{"compound": "Al2AsSb", "space_group": "R3m", "method": "GGA-PBEsol", "bulk modulus [GPa]": 61}
{"compound": "AlAs3In3Sb", "space_group": "Pm, monoclinic", "method": "SOGGA", "bulk modulus [GPa]": 56}
{"compound": "fluorite-type CoSi2", "space_group": "Fm-3m", "experiment": "CoSi2 (Fm-3m): bulk modulus 158 GPa (298 K, 660 A film on Si(100), from fitted C11 and C12, Brillouin scattering)", "method": "PET-OMAD-S (machine-learned potential)", "bulk modulus [GPa]": 195}
{"compound": "BaI2Pt2Sr3", "space_group": "Pm, monoclinic", "method": "r²SCAN", "bulk modulus [GPa]": 31}
{"compound": "AlIrRuTi", "space_group": "F-43m, cubic", "method": "rev-vdW-DF2", "bulk modulus [GPa]": 234}
{"compound": "BrClH2O2SnSr", "space_group": "Cm, monoclinic", "method": "MACE-MPA-0 (machine-learned potential)", "bulk modulus [GPa]": 25}
{"compound": "Cu3Ir4Ge2", "space_group": "P-3m1", "method": "GGA-PBEsol", "bulk modulus [GPa]": 249}
{"compound": "AlNiP", "space_group": "F-43m, cubic", "method": "PET-OMat-S (machine-learned potential)", "bulk modulus [GPa]": 133}
{"compound": "TiPdAg2", "space_group": "Pmmn", "method": "MACE-MPA-0 (machine-learned potential)", "bulk modulus [GPa]": 121}
{"compound": "Sc3GaO", "space_group": "P63/mmc", "method": "GGA-PBEsol", "bulk modulus [GPa]": 97}
{"compound": "Gd3K2RbS6", "space_group": "C2/m, monoclinic", "method": "HSE", "bulk modulus [GPa]": 44}
{"compound": "GeO8Ti3", "space_group": "C222, orthorhombic", "method": "r²SCAN", "bulk modulus [GPa]": 200}
{"compound": "KLiMoO4", "space_group": "I-4, tetragonal", "method": "GGA-PBEsol", "bulk modulus [GPa]": 25}
{"compound": "half-Heusler NbIrGe", "space_group": "F-43m", "method": "GGA-PBEsol", "bulk modulus [GPa]": 208}
{"compound": "CN4Nb4Ti", "space_group": "P3m1, trigonal", "method": "MACE-MPA-0 (machine-learned potential)", "bulk modulus [GPa]": 332}
{"compound": "MoRu9W2", "space_group": "P-3m1, trigonal", "method": "PET-MAD-S 1.6 (machine-learned potential)", "bulk modulus [GPa]": 258}
{"compound": "Rh2PtIn", "space_group": "I4/mmm", "method": "GGA-PBEsol", "bulk modulus [GPa]": 224}
{"compound": "WNi3Zn2", "space_group": "P4/mmm", "method": "PET-OMat-S (machine-learned potential)", "bulk modulus [GPa]": 173}
{"compound": "Al2In4N3P3", "space_group": "C222, orthorhombic", "method": "MACE-MPA-0 (machine-learned potential)", "bulk modulus [GPa]": 98}
{"compound": "Mo2Nb5V", "space_group": "C2, monoclinic", "method": "GGA-PBEsol", "bulk modulus [GPa]": 204}
{"compound": "MgAg2Zn3", "space_group": "P6/mmm", "method": "GGA-PBEsol", "bulk modulus [GPa]": 90}
{"compound": "AlNi2W", "space_group": "P63/mmc, hexagonal", "method": "GGA-PBEsol", "bulk modulus [GPa]": 228}
{"compound": "Ti4C3N", "space_group": "Pm-3m", "method": "DFT-LDA", "bulk modulus [GPa]": 294}
{"compound": "PdPtSr2", "space_group": "Fm-3m, cubic", "method": "r²SCAN", "bulk modulus [GPa]": 55}
{"compound": "LaRb2S4Sc", "space_group": "P-3m1, trigonal", "method": "PET-MAD-S 1.6 (machine-learned potential)", "bulk modulus [GPa]": 44}
{"compound": "AuNi2Sn", "space_group": "Fm-3m, cubic", "method": "HSE", "bulk modulus [GPa]": 165}
{"compound": "Ta2RhCo", "space_group": "P4/mmm", "method": "GGA-PBEsol", "bulk modulus [GPa]": 253}
{"compound": "BaFe2Si2N", "space_group": "I4/mmm", "method": "GGA-PBEsol", "bulk modulus [GPa]": 126}
{"compound": "BrCsHI", "space_group": "Pm, monoclinic", "method": "GGA-PBEsol", "bulk modulus [GPa]": 8}
{"compound": "ZrRuAl2", "space_group": "F-43m", "method": "DFT-LDA", "bulk modulus [GPa]": 167}
{"compound": "RhAl3", "space_group": "Pm-3n", "method": "PET-OMat-S (machine-learned potential)", "bulk modulus [GPa]": 137}
{"compound": "P4Ta2VW", "space_group": "P-6m2, hexagonal", "method": "GGA-PBEsol", "bulk modulus [GPa]": 217}